Formula & Symmetry & System & Functional & Remark & Result \\
\hline
Ir(Me-amd)(CO)2 adsorbed on Ir(111) precovered with 1.9 Me-amd per nm² & - & 1.61 nm² cell, Me-amd: N,N'-dimethylacetamidinate & RPBE//rev-vdW-DF2 & the same calculation in rev-vdW-DF2 missed its lab check on clean surfaces & adsorption energy (negative if bound) 0.36 eV; change in adsorption energy from the clean surface (positive if weaker) 1.82 eV \\
WC & P$\bar{6}$m2 & isolated 0.71 nm thick (0001) slab, 5 atomic layers thick, W-terminated top and bottom, top side covered with 6.8 ordered F adatoms per nm², current in the [11$\bar{2}$0] direction at 300 K & PBEsol + non-self-consistent spin-orbit coupling on rescaled r2SCAN geometries & not checked against measurements & ballistic conductance per width 5.01 G₀/nm; ballistic conductance per cross-sectional area 0.550 ×10¹⁵ S/m²; ratio to the bulk's ballistic conductance per area 1.84; ratio to the bulk's conductivity (at the same constant relaxation time) 1.50; ratio to the clean film's ballistic conductance (along the same crystal direction) 0.821 \\
surface-hydroxylated anatase TiO$_2$(001) (4.7 OH_t/nm²) & - & C atom (in C6H15O3Ti; bonded to 2 H, O and C; one of 3 alike) of the adsorbed product of the step O-H* + Ti(OEt)4 → O-Ti(OEt)3* + EtOH, adsorbed at a surface density of 0.78 × 10¹⁴ per cm² & HSE06 ΔSCF on r2SCAN+rVV10 geometries & not checked against measurements; the real surface's full reconstruction is left out; the product may have lower forms & core-level C 1s binding-energy shift (relative to C bonded to 2 H, O and C in gaseous Ti(OEt)4) -0.01 eV \\
α-cristobalite SiO2(101) with 4.9 single silanols per nm² & - & etch step (*NH)3SiF + HF(g) + NH3(g) → (*NH)2SiF2 + *NH2 + NH3(g) (HF breaking the Si-N back bond, with NH3 as the proton's relay; NH in place of three of the site's O neighbours), 1.63 nm² cell & r2SCAN+rVV10 & the saddle covers only a later part of the step; the saddle covers only part of the step & zero-point correction to the activation barrier (from the adsorbed state) -0.03 eV; zero-point correction to the transition-state energy (relative to the separated reactants) 0.19 eV \\